Simulation summary

the scandium cobalt germanide ScCo2Ge in Fm-3m was studied in r²SCAN, where its spin polarization of the current (negative for minority spin) equals 0.00 %, its lowest Drude plasma frequency in any crystal direction equals 3.82 eV, its ωp (maximum over directions) equals 3.82 eV, its ρλ product equals 19.5 10⁻¹⁶ Ω m², its ρ × λ (best axis) equals 19.5 10⁻¹⁶ Ω m² and its ρλ figure of merit along the least favorable axis equals 19.5 10⁻¹⁶ Ω m².